Simulation summary

At the DFT (r2SCAN) level, NaLi5TePo2 (Imm2) shows a mean electron effective mass of 0.21 m_e.
According to r2SCAN+D3(BJ), FrAu2CuS2 (C2/m) has a mean electron effective mass of 0.35 m_e.
According to HLE16, Hg2Zn2S3Se (R3m) has a mean electron effective mass of 0.18 m_e.
At the DFT (r2SCAN) level, Cu2Ga2SeS3 (C2) shows a mean electron effective mass of 0.15 m_e.
At the DFT (r2SCAN) level, ordered Mg0.5Cd0.5O (C2/c) shows a mean electron effective mass of 0.27 m_e.
According to DFT (r2SCAN), NaAlTe2 (C2) has a mean electron effective mass of 0.84 m_e.
At the optB88-vdW level, ordered Mg0.5Hg0.5O (R-3m) shows a mean electron effective mass of 0.40 m_e.
At the DFT (r2SCAN) level, MgZn2SeTe2 (P3m1) shows a mean electron effective mass of 0.14 m_e.
At the hybrid DFT (HSE06) level, Mg2CdZn2Te5 (I-4m2) shows a mean electron effective mass of 0.15 m_e.
At the DFT (r2SCAN) level, Na3LiZr2Se6 (C2/m) shows a mean electron effective mass of 0.68 m_e.
At the DFT (PBEsol) level, K2Ga2S2TeSe (Pm) shows a mean electron effective mass of 0.29 m_e.
At the DFT (PBEsol) level, Cd2SnSe4 (I-42m) shows a mean electron effective mass of 0.12 m_e.
At the DFT (r2SCAN) level, Ag7TaO6 (R3) shows a mean electron effective mass of 0.48 m_e.
At the LAK level, Li2PbSe3 (Imm2) shows a mean electron effective mass of 0.35 m_e.
According to TASK, CuInSnS4 (I-4) has a mean electron effective mass of 0.29 m_e.
At the DFT (r2SCAN) level, Ga4PAsSb2 (I-4) shows a mean electron effective mass of 0.05 m_e.